Simulation summary

Within hybrid DFT (HSE06), a randomly mixed alloy of Ge(Se1−xSx)2 (x = 0.625) in I-42d is found to have a computed band gap of 2.84 eV.
Within hybrid DFT (HSE06), a randomly mixed alloy of GdTixGa1−xO3 (x = 0.25) in Pnma is found to have a computed band gap of 2.57 eV.
Within r2SCAN+rVV10, SnPuBr6 in C2/m is found to have a computed band gap of 0.11 eV.
A random alloy of Lu0.25Y0.75VO3 in Pnma was studied in hybrid DFT (HSE06), where its computed band gap equals 2.43 eV.